Simulation summary

amorphous SiO2 with 4.1 OH per nm², reaction OH* + HCOOH → O2CH* + H2O, 1.45 nm² cell, gas at 10 Pa by transition-state theory on r2SCAN+rVV10 (remark: not checked against measurements; one patch of a glass that a learned potential made; other bonds change too; the slab has a lower form; with estimated vibrations) → Arrhenius activation energy for desorption of the gaseous product at 250 °C 0.48 eV, log₁₀ of the Arrhenius prefactor for desorption of the gaseous reaction product, in s⁻¹, at 250 °C 15.7, log10 of the desorption rate constant of the gaseous product in s⁻¹ at 250 °C 11.1
rhodium silicide [Pnma], Si-rich by 0.2 at.% by RPBE + dilute-defect thermodynamics (remark: the same calculation in r2SCAN missed its lab check on diffusion in compounds; a lower path may exist) → apparent activation energy of b-axis diffusion at 300 °C, Rh vacancy mechanism, formation plus migration 3.14 eV, Ea = E_f + Em for diffusion along [010] mediated by Rh antisite-vacancy pairs at 300 °C, effective value 9.26 eV, Ea = E_f + Em for diffusion along [010] mediated by Si antisite-vacancy pairs at 300 °C, effective value 2.54 eV, Q_eff for b-axis diffusion via divacancies at 300 °C, E_f + Em 4.46 eV
amorphous 2:1:2 indium-gallium-zinc oxide, O atom (bonded to 2 In and 2 Ga; 3.59 Å from the defect) at interstitial H (charge -1; as H on metal; nearest metals Ga at 1.7 Å, Ga at 1.8 Å, In at 2.7 Å, Zn at 3.0 Å and Ga at 3.3 Å) by DFT (r2SCAN) (remark: such values missed their lab check; a learned potential made the glass; usually not the lowest form at this charge; the sign means little, as η is near 1) → NQCC C_Q for ¹⁷O 2.00 MHz, ηQ 0.97
amorphous InGaZnO4 (cooled at 270 K/ps), O atom (bonded to 1 In and 3 Zn; 3.99 Å from the defect) at interstitial H (charge -1; as a hydroxyl; nearest metals Zn at 2.4 Å, Ga at 2.4 Å, Ga at 2.8 Å, Ga at 3.4 Å and Ga at 3.6 Å) by HSE06 on r2SCAN geometries (remark: such values missed their lab check; a learned potential made the glass; metals trap two of the electrons, and in HSE06 such forms are almost never as stable as charge +1; includes a lasting rearrangement of the glass) → NQCC C_Q for ¹⁷O -2.65 MHz
CpH adsorbed on Si-terminated NbSi2(10-12) by rev-vdW-DF2 (remark: this method missed its lab check on binding energies) → free energy of adsorption with harmonic vibrational contributions at 200 °C and 10 Pa 0.02 eV, free energy of adsorption with harmonic vibrational contributions at 300 °C and 10 Pa 0.30 eV, free energy of adsorption with harmonic vibrational contributions at 400 °C and 10 Pa 0.59 eV
CH₂CHC on the Si-terminated C49-TiSi₂(021) surface (a < c < b) by optB88-vdW//rev-vdW-DF2 (remark: the same calculation in rev-vdW-DF2 missed its lab check) → reaction energy of formation from gaseous CH₄ and gaseous H₂ 2.86 eV
thermal ALD of NiAl on Al/Ni-terminated NiAl(110) from Ni(CH2CHCH2)Cp, then AlI3, then H2, doses: 10 Pa for 2 s then 100 Pa for 10 s then 100 Pa for 10 s, with 5 s purges by a mean-field microkinetic model on optB88-vdW//rev-vdW-DF2 (worse than guessing on published processes) (remark: this model missed its lab check; the model has no sink for the precursor's carbon, so any that stays limits growth; self-limited growth, off the film's composition) → net Al gain per ALD cycle at a substrate temperature of 300 °C 0.18 atoms/nm², net Ni gain per ALD cycle at a substrate temperature of 300 °C 0.32 atoms/nm²
amorphous Al2O3 on amorphous Si3N4, mean line of the regular O atoms inside the amorphous Al2O3 in a stack by HSE06 ΔSCF (remark: one small model of the interface) → O 1s core-level binding energy referenced to the a-Si₃N₄ VBM (calibrated against one experimental line) 530.88 eV
layered hexagonal (held flat) AlN with In on 33.3% of the cation sites, clamped to the wurtzite phase's (0001) plane at +2% biaxial strain, one quasi-random Al32In16N48 cell by DFT (PBEsol) (remark: not checked against measurements) → total energy relative to the wurtzite-structure film 367.5 meV per formula unit
a-TiO₂ (4.1 OH/nm²), reaction O-H* + Hf(MeCp)2Me2 → O-Hf(MeCp)2Me* + CH4 (Hf(MeCp)2Me2 = dimethylbis(methylcyclopentadienyl)hafnium), surface cell area 1.46 nm² by r2SCAN+rVV10 (remark: this method missed its lab check on barriers; one patch of a glass that a learned potential made) → Ea from the adsorbed state 0.32 eV, ETS relative to the separated reactants -0.89 eV
hafnon (hafnium silicate), P substituting for Si, M_tot = 0 μ_B at q = +1, M_tot = 1 μ_B at q = 0 by HISS (remark: one charge is never the lowest (negative U); such values missed their lab check) → vertical photoionization energy for electron emission from charge state 0 4.06 eV, vertical photoluminescence energy for hole capture at charge 0 4.15 eV
bare, unpassivated (1̄11) surface of the monoclinic polymorph of HfO₂, F atom (in F5Mo; bonded to Mo, and to 2 Hf of the surface) of the adsorbed product of the step MoF6 → MoF5* + F*, areal coverage of 0.76 per square nanometer by HSE06 ΔSCF on r2SCAN+rVV10 geometries (remark: its lab check passed, but had no case like this; the product may have lower forms) → F 1s XPS binding energy referred to the vacuum level of the surface before adsorption and calibrated to a single measured peak 690.15 eV
gaseous Mo(OMe)⁺, quintet, cation of: methoxomolybdenum by ωB97X-D3(BJ) → net Hirshfeld charge on the Mo atom 0.95 e, total Hirshfeld charge of the OCH₃ ligand 0.05 e, Hirshfeld spin population on the Mo atom 3.93, Hirshfeld ρ_spin(OCH₃) 0.07
gas-phase dissociative ionization e⁻ + triaz → (CH3)2CHNNNC(CH3)2 + H⁺ + 2 e⁻, parent molecule: the neutral radical of the 1,3-diisopropyltriazenido ligand by PBE0-D3(BJ)//ωB97X-D3(BJ) (remark: not checked against measurements) → thermochemical threshold Eth(0 K) 15.28 eV
cluster of 3 Ru atoms on a single layer of 1T-PtSe₂ by r2SCAN+rVV10 (remark: this method missed its lab check; reactions weren't searched for, so a lower one may exist) → energy of a surface-bond-breaking form relative to the ground-state intact form -3.39 eV
4H-SiC(0001) with each outermost Si atom capped by a single OH, reaction O-H* + MoF6 → O-MoF5* + HF, supercell area 0.98 nm², p_gas = 10 Pa by transition-state theory on rev-vdW-DF2//r2SCAN+rVV10 (remark: this method missed its lab check on sticking probabilities; a higher saddle may lie on the way; an electron probably moves on adsorption; on the hexagonally stacked one of this polytype's two terraces) → log10 of the net rate per site in s⁻¹ at 150 °C, ignoring competing reactions -3.0, log10 of the net rate per site in s⁻¹ at 250 °C, ignoring competing reactions -2.6, log10 of the net rate per site in s⁻¹ at 350 °C, ignoring competing reactions -2.3, log10 of the net rate per site in s⁻¹ at 450 °C, ignoring competing reactions -2.1